Simulation summary

Rb1 Sc1 Te2(11-20) slab (P6_3/mmc), 8.5 Å slab by DFT (PBEsol) -> ionization energy 4.36 eV
Al1 As3 Ga2 (F222) by GFN1-xTB (tight binding) -> volume 18.9 Å³/atom
Ag3 Cu1(110) slab (P4/mmm), 4.0 Å slab by SevenNet-l3i5 (machine-learned potential) -> surface energy 0.94 J/m2
Ge3 Si2 Sn1 (P-4m2) by r2SCAN meta-GGA -> lattice constant a 4.051 Å, lattice constant c 17.25 Å
Ga4 Ir2 Sr3 (C2/m) by DFT (PBEsol) -> shortest distance between two atoms 2.455 Å
Al1 O6 Sc3 (C2/m), Zr_Sc (5-fold site), 1 in every 12 substituted by DFT (PBEsol) -> substitution energy 1.81 eV
C2 Cd1 Fe1 O6 (R-3) by DFT (PBEsol) -> largest spin moment on one atom 3.588 μB
Mg3 S2 Te4 Zn3 (Cm), Vac_S× (next to 1 Mg and 3 Zn), vs. pure elements, 36 atoms/cell by DFT (PBEsol) -> formation energy 3.40 eV
Lu2 Te3(11-20) slab (R-3), 3.7 Å slab by PET-OMAD-S (machine-learned potential) -> surface energy 0.56 J/m2
ordered Ge0.75Si0.25(010) slab (Pmm2), 13.0 Å film with H-terminated surfaces by mBEEF -> electron affinity 3.92 eV
MnAl (I41/amd) by DFT (PBEsol) -> lattice constant a 3.607 Å, lattice constant c 8.084 Å, density 5.174 g/cm³, mean distance to the nearest neighbour 2.551 Å, shortest distance between two atoms 2.551 Å; vs measured: MnAl (τ (L1_0), P4/mmm): density 5.2 g/cm³
Ca1 Cu2 Mg5 (Immm) by DFT (PBEsol) -> lowest optical phonon at the zone centre (negative if imaginary) 98.87 cm⁻¹
Al2 As7 Ga1 In4 (P1), Vac_Al× (site 1 of 2), vs. pure elements, 28 atoms/cell by HSE06 hybrid DFT (remark: doubtful: it includes the strain energy of another functional's geometry) -> formation energy 4.72 eV
Al3 Co1 Ir1 Ni1(010) slab (Amm2), 6.2 Å slab by r2SCAN meta-GGA -> net magnetic moment 0.23 μB/atom
Al3 Mo2 V2(0001) slab (R-3m), 18.4 Å slab by r2SCAN meta-GGA -> density of states within about 0.2 eV of the Fermi level 0.749 states/eV per atom
C1 Ga2 V6, slab cut parallel to the (101) plane, approximately 9 Å thick, indexed in the unit cell of the ordered structure by DFT (PBEsol) -> work function 4.35 eV
C3 Hf2 N1 Ti2(11-20) slab (R-3m), 6.3 Å slab by HSE06 hybrid DFT -> calculated band gap 0.00 eV
Bi2 Po1 Se2 (R3m), 2D slab, layer count 1 by PET-MAD-S 1.6+D3(BJ) (machine-learned potential) -> formation energy -0.28 eV/atom
BaZrO3 (R-3c), (10-10) surface, 3.4 Å film by HSE06 hybrid DFT -> electron affinity 1.49 eV
Au1 Ba2 (I4_1/amd), Ni_Au, 1 in every 8 substituted by PET-OMat-S (machine-learned potential) -> substitution energy 1.72 eV
Ag3 Al4 Sr2 Zn1 (C222), In_Ag (4-fold site), 1 in every 9 substituted by WC (remark: doubtful: it includes the strain energy of another functional's geometry) -> substitution energy -0.10 eV
Ag3 Co2 Cu2 (Cm) by DFT (PBEsol) -> density of states within about 0.4 eV of the Fermi level 1.008 states/eV per atom, spin polarisation near the Fermi level -69.05 %, largest spin moment on one atom 1.664 μB
Ag1 Al1 La4 Zn2 (R-3m) by DFT (PBEsol) -> lowest optical phonon at the zone centre (negative if imaginary) 54.54 cm⁻¹
B2 Ir1 Ni3, slab cut parallel to the (100) plane, approximately 11 Å thick, {111} in cubic notation, with cobalt replacing the outermost iridium by EV93 -> work function 4.04 eV
L12-ordered CoPt3 by DFT (PBEsol) -> formation energy -0.05 eV/atom
BaZnOS (Pca21), (110) surface, 10.2 Å film by HSE06 hybrid DFT -> surface energy 0.43 J/m2
LaIr (P63/mmc), (10-10) surface, 7.7 Å film by r2SCAN+SOC -> calculated band gap 0.00 eV
Nb1 S5 Te1 W2 (Cm) by r2SCAN+D3(BJ) -> density of states within about 0.2 eV of the Fermi level 0.328 states/eV per atom
KTlI2 (R-3m), (11-20) surface, 9.8 Å film by MACE-MPA-0 (machine-learned potential) -> surface energy 0.14 J/m2
MnFe4Al3 (P4/mmm), Zn substituting for Al (8-fold site), 1 in 12 by DFT (PBEsol) -> substitution energy 1.23 eV
Co3 La4 Ni1 O10 (P-1) by MACE-MPA-0 (machine-learned potential) -> transverse speed of sound in a polycrystal 2.327 km/s, elastic Debye temperature 327.0 K
HfSe3 (P21/m), Bi substituting for Se (site 2 of 3), 1 in 24 by vdW-DF-cx (remark: doubtful: it includes the strain energy of another functional's geometry) -> substitution energy 0.78 eV